Computed values

[HSE06 + transition-state theory with r2SCAN prefactors] an O vacancy in amorphous Ga-Zn oxide (Ga:Zn = 2:1), 168-atom sample no. 7 (remark: a learned potential made the glass; not checked against measurements; corrected for the glass's own relaxation): log10 of the defect diffusion coefficient in cm²/s at 100 °C, with the Fermi level at the CBM and trapping at charge 0 = -25.3, log10 of the defect diffusion coefficient in cm²/s at 200 °C, with the Fermi level at the CBM and trapping at charge 0 = -20.3, log10 of the defect diffusion coefficient in cm²/s at 300 °C, with the Fermi level at the CBM and trapping at charge 0 = -17.1, log10 of the defect diffusion coefficient in cm²/s at 400 °C, with the Fermi level at the CBM and trapping at charge 0 = -14.8
[HSE06 + transition-state theory with r2SCAN prefactors] an O vacancy in amorphous InGaZnO4 of low density (5.24 g/cm³), mean over samples (remark: a learned potential made the glass; not checked against measurements): lg(D / cm² s⁻¹) at 100 °C for q = +2 = -23.6, lg(D / cm² s⁻¹) at 200 °C for q = +2 = -18.8, lg(D / cm² s⁻¹) at 300 °C for q = +2 = -15.7, lg(D / cm² s⁻¹) at 400 °C for q = +2 = -13.5
[HSE06 (relaxed in HSE06) + transition-state theory with r2SCAN prefactors] oxygen vacancy in amorphous In–Zn–O (In:Zn = 1:3), 153-atom sample no. 4 (remark: a learned potential made the glass; not checked against measurements): lg(D / cm² s⁻¹) at 100 °C for q = +2 = -17.9, lg(D / cm² s⁻¹) at 200 °C for q = +2 = -14.7, lg(D / cm² s⁻¹) at 300 °C for q = +2 = -12.7, lg(D / cm² s⁻¹) at 400 °C for q = +2 = -11.3
[HSE06 + transition-state theory with r2SCAN prefactors] O-vacancy defect in a-In-Ga-Zn-O of metal composition In:Ga:Zn = 2:1:3 (atomic), 162-atom sample no. 5 (remark: a learned potential made the glass; not checked against measurements): log10 of the defect diffusion coefficient in cm²/s at 100 °C, with the Fermi level at the CBM and trapping at charge 0 = -20.9, log10 of the defect diffusion coefficient in cm²/s at 200 °C, with the Fermi level at the CBM and trapping at charge 0 = -17.0, log10 of the defect diffusion coefficient in cm²/s at 300 °C, with the Fermi level at the CBM and trapping at charge 0 = -14.5, log10 of the defect diffusion coefficient in cm²/s at 400 °C, with the Fermi level at the CBM and trapping at charge 0 = -12.6
[HSE06 (relaxed in HSE06) + transition-state theory with r2SCAN prefactors] O-vacancy defect in a-In-Ga-Zn-O of metal composition In:Ga:Zn = 1:2:1 (atomic), 171-atom sample no. 5 (remark: a learned potential made the glass; not checked against measurements; corrected for the glass's own relaxation): log10 of the defect diffusion coefficient in cm²/s at 100 °C, with the Fermi level at the CBM and trapping at charge 0 = -30.2, log10 of the defect diffusion coefficient in cm²/s at 200 °C, with the Fermi level at the CBM and trapping at charge 0 = -23.9, log10 of the defect diffusion coefficient in cm²/s at 300 °C, with the Fermi level at the CBM and trapping at charge 0 = -19.8, log10 of the defect diffusion coefficient in cm²/s at 400 °C, with the Fermi level at the CBM and trapping at charge 0 = -16.9
[DD-PBE0 + transition-state theory with r2SCAN prefactors] O-vacancy defect in a-In-Ga-Zn-O of metal composition In:Ga:Zn = 2:1:1 (atomic), 171-atom sample no. 4 (remark: a learned potential made the glass; not checked against measurements; the highest saddle's energy is only estimated; corrected for the glass's own relaxation): lg(D / cm² s⁻¹) at 100 °C for q = +2 = -16.4, lg(D / cm² s⁻¹) at 200 °C for q = +2 = -13.3, lg(D / cm² s⁻¹) at 300 °C for q = +2 = -11.3, lg(D / cm² s⁻¹) at 400 °C for q = +2 = -9.9
[HSE06 + transition-state theory with r2SCAN prefactors] oxygen vacancy in amorphous Ga–Zn–O (Ga:Zn = 1:1), 162-atom sample no. 8 (remark: a learned potential made the glass; not checked against measurements): lg(D / cm² s⁻¹) at 100 °C for q = +2 = -30.3, lg(D / cm² s⁻¹) at 200 °C for q = +2 = -23.8, lg(D / cm² s⁻¹) at 300 °C for q = +2 = -19.6, lg(D / cm² s⁻¹) at 400 °C for q = +2 = -16.7
[HISS + transition-state theory with r2SCAN prefactors] O-vacancy defect in a-In-Ga-Zn-O of metal composition In:Ga:Zn = 5:1:6 (atomic), 162-atom sample no. 7 (remark: a learned potential made the glass; not checked against measurements; the highest saddle's energy is only estimated; corrected for the glass's own relaxation): lg(D / cm² s⁻¹) at 100 °C for q = +2 = -20.7, lg(D / cm² s⁻¹) at 200 °C for q = +2 = -16.8, lg(D / cm² s⁻¹) at 300 °C for q = +2 = -14.3, lg(D / cm² s⁻¹) at 400 °C for q = +2 = -12.4
[HSE06 + transition-state theory with r2SCAN prefactors] O-vacancy defect in a-In-Ga-Zn-O of metal composition In:Ga:Zn = 1:3:2 (atomic), 168-atom sample no. 1 (remark: a learned potential made the glass; not checked against measurements; corrected for the glass's own relaxation): log10 of the defect diffusion coefficient in cm²/s at 100 °C, with the Fermi level at the CBM and trapping at charge 0 = -23.5, log10 of the defect diffusion coefficient in cm²/s at 200 °C, with the Fermi level at the CBM and trapping at charge 0 = -18.8, log10 of the defect diffusion coefficient in cm²/s at 300 °C, with the Fermi level at the CBM and trapping at charge 0 = -15.8, log10 of the defect diffusion coefficient in cm²/s at 400 °C, with the Fermi level at the CBM and trapping at charge 0 = -13.7
[r2SCAN + transition-state theory] oxygen vacancy in amorphous In–Ga–O (In:Ga = 1:5), 180-atom sample no. 7 (remark: a learned potential made the glass; not checked against measurements): log10 of the defect diffusion coefficient in cm²/s at 100 °C, with the Fermi level at the CBM and trapping at charge 0 = -21.1, log10 of the defect diffusion coefficient in cm²/s at 200 °C, with the Fermi level at the CBM and trapping at charge 0 = -17.2, log10 of the defect diffusion coefficient in cm²/s at 300 °C, with the Fermi level at the CBM and trapping at charge 0 = -14.7, log10 of the defect diffusion coefficient in cm²/s at 400 °C, with the Fermi level at the CBM and trapping at charge 0 = -12.9
[HSE06 + transition-state theory with r2SCAN prefactors] O-vacancy defect in a-In-Ga-Zn-O of metal composition In:Ga:Zn = 1:4:1 (atomic), 174-atom sample no. 1 (remark: a learned potential made the glass; not checked against measurements; corrected for the glass's own relaxation; a lower path may be missing): log10 of the defect diffusion coefficient in cm²/s at 100 °C, with the Fermi level at the CBM and trapping at charge 0 = -33.2, log10 of the defect diffusion coefficient in cm²/s at 200 °C, with the Fermi level at the CBM and trapping at charge 0 = -26.8, log10 of the defect diffusion coefficient in cm²/s at 300 °C, with the Fermi level at the CBM and trapping at charge 0 = -22.6, log10 of the defect diffusion coefficient in cm²/s at 400 °C, with the Fermi level at the CBM and trapping at charge 0 = -19.7
[HSE06 + transition-state theory with r2SCAN prefactors] interstitial hydrogen in amorphous indium gallium oxide (In:Ga = 3:1), mean over samples (remark: a learned potential made the glass; the activation energy is too high, to judge by measurements): log10 of the defect diffusion coefficient in cm²/s at 100 °C, with the Fermi level at the CBM and trapping at charge -1 = -18.1, log10 of the defect diffusion coefficient in cm²/s at 200 °C, with the Fermi level at the CBM and trapping at charge -1 = -14.6, log10 of the defect diffusion coefficient in cm²/s at 300 °C, with the Fermi level at the CBM and trapping at charge -1 = -12.3, log10 of the defect diffusion coefficient in cm²/s at 400 °C, with the Fermi level at the CBM and trapping at charge -1 = -10.8